Simulation summary

crystal	symmetry	method	result
GaAl2NP2	P3m1	r2SCAN+rVV10	ΔEf -0.60 eV atom⁻¹
WTa3	P4/mmm	GGA-PBEsol	DOS within ~0.2 eV of EF 1.046 states/eV per atom; Fermi-surface average of vF 5.728 10⁵ m/s; directionally averaged bare plasma frequency 8.143 eV; ħω_p,ab 8.306 eV; intraband plasma energy for polarisation parallel to the c axis 7.806 eV; orientation-averaged ρλ product 5.131 10⁻¹⁶ Ω m²
Ta-Au compound Ta3Au	Fm-3m	GGA-PBE	bulk modulus B 198 GPa
ordered Zr0.25Ti0.75NiSn	P-43m	PET-OMAD-S (machine-learned potential)	polycrystalline shear wave velocity 3.029 km s⁻¹; Debye temperature from elastic constants 387.9 K